We ran HSE06 on KBrCl6 [C2/m, #12] (under +4.5% shear between [100] and [010]) (remark: doubtful: the step to a band edge, which was taken from another method's bands, may not hold here) and found that its calculated smallest direct gap is 3.112 eV.

When C18H16N2O4 [P-1] is calculated with r2SCAN (remark: doubtful), the hole mass (harmonic mean over directions) is 4.706 m_e.

When CaLa2CoO6 [R-3] is calculated with HSE12, the largest spin moment on one atom is 1.080 μB.

When YAg5Al2 [I4/mmm] is calculated with SG4, the density of states within about 0.2 eV of the Fermi level is 0.325 states/eV per atom.

When Ga4SnSb2Te [Fmm2, #42] (chemically ordered, I-42m) is calculated with PBEsol, the volume is 29.1 Å³/atom.

We ran HSE06 on In2GaBN4 [R3m, #160] and found that its calculated smallest direct gap is 1.458 eV.

When Ga4Al3PAs6 [R3m] is calculated with LDA, the electron effective mass is 0.06 m_e.

We ran MACE-MPA-0 (machine-learned potential) on In5PBi2Sb2 [I-4m2, #119] and found that its formation energy is -0.06 eV/atom.

We ran rev-vdW-DF2 on TaPtSe4 [P2/m, #10] and found that its density of states within about 0.2 eV of the Fermi level is 0.547 states/eV per atom.

We ran PBEsol on KAgO2 [Pmmm, #47] (biaxially strained by -3% in the (001) plane, cell otherwise fixed) and found that its energy relative to the unstrained cell is 14.65 meV/atom and its mean in-plane stress, positive in tension is -5.036 GPa.

When K2Se5 [C2/m, #12] is calculated with MGGAC, the hole mass (harmonic mean over directions) is 0.569 m_e.

We ran TM on TiMn2Mg [P4/mmm, #123] (remark: doubtful: it includes the strain energy of another functional's geometry) and found that its formation energy is 0.13 eV/atom.

We ran SOGGA on CsMoTeO6 [P312, #149] and found that its volume is 17.9 Å³/atom.

When Hf2GaAl3 [R-3m] is calculated with BEEF-vdW (remark: doubtful), the density of states within about 0.2 eV of the Fermi level is 0.324 states/eV per atom.

When Sr2N2S [C2/c, #15] is calculated with PET-OMat-S (machine-learned potential), the formation energy is -1.15 eV/atom.

When MgMnW2O8 [P2] (spins parallel) is calculated with r2SCAN (remark: doubtful: the cell isn't fully relaxed), the magnetic moment is 0.42 μB/atom.

We ran PBEsol on VCo3Pd2 [C2/m, #12] (remark: doubtful) and found that its mean distance from the Pd site to its 12 nearest neighbours is 2.585 Å.

We ran r2SCAN on ordered Cu2SnTe2.5S0.5 [Cm, #8] and found that its mean distance from the Sn site to its 9 nearest neighbours is 3.095 Å.

We ran PBEsol on Ta4VFe3 [I4/mmm, #139] and found that its density of states within about 0.4 eV of the Fermi level is 0.877 states/eV per atom, its spin polarisation near the Fermi level is 26.72 % and its largest spin moment on one atom is 0.955 μB.

When C31H19N3 [Cc, #9] (-1% (001) biaxial strain) is calculated with CAM-B3LYP, the calculated smallest direct gap is 6.003 eV.

We ran LDA on B2 PuSb and found that its density of states within about 0.2 eV of the Fermi level is 3.702 states/eV per atom, its mean Fermi velocity is 0.941 10⁵ m/s, its spin polarisation near the Fermi level is 76.06 % and its largest spin moment on one atom is 5.118 μB. Measurements on PuSb (NaCl type, Fm-3m) find an ordered moment of 0.75 μB (for Pu, ferromagnetic phase).

When Ga2B3N5 [Cm] is calculated with HSE06, the calculated smallest direct gap is 5.108 eV.

We ran r2SCAN on Cr2WCo5 [Cmmm, #65] (remark: doubtful) and found that its formation energy is 0.26 eV/atom.

We ran PET-MAD-S 1.6 (machine-learned potential) on Zr4N3 [C2/m, #12] and found that its formation energy is -1.76 eV/atom.

When CuSbTe [Pmn21, #31] is calculated with MACE-MPA-0 (machine-learned potential), the volume is 24.5 Å³/atom.

We ran r²SCAN+D3(BJ) on Hf4ZrS8Te2 [C2/m] (at 1.5 GPa) and found that its volume is 23.4 Å³/atom.

When β-Zn2V2O7 [C2/m, #12] (biaxially strained by -4.5% in the (001) plane, cell otherwise fixed) is calculated with HSEsol, the calculated band gap is 3.62 eV.

We ran BEEF-vdW on Be4FeGe [F-43m, #216] (lattice fixed to that of Be4FeSi) and found that its bulk modulus is 196 GPa.

We ran r²SCAN+D3(BJ) on ordered WVS2.5Te1.5 [P3m1, #156] (lattice fixed to that of W2Mo2S5Te3) and found that its density of states within about 0.4 eV of the Fermi level is 0.201 states/eV per atom, its spin polarisation near the Fermi level is -33.73 % and its largest spin moment on one atom is 0.980 μB.

We ran PBEsol on a free-standing 2D crystal of HfSSe and found that its mean in-plane Young's modulus of the sheet is 75.92 N/m.

We ran Stillinger-Weber (force field) on ordered CdS0.6Te0.4 [Imm2, #44] and found that its lowest optical phonon at the zone centre (negative if imaginary) is 54.52 cm⁻¹.

We ran PET-OMat-S (machine-learned potential) on Zr3WSe6 [R-3] and found that its volume is 22.3 Å³/atom.